Crystal, Case, Theory, ΔrH(298 K) [eV]
reaction Cu(hfac)(vtms)(g) + 18/5 H2O(g) → Cu(s) + vtms(g) + 14/5 CO2(g) + 11/10 C2H2(g) + 6 HF(g), "hfac: hexafluoroacetylacetonate, vtms: vinyltrimethylsilane, SiC5H12", CCSD(T) with measured sublimation enthalpies, 0.26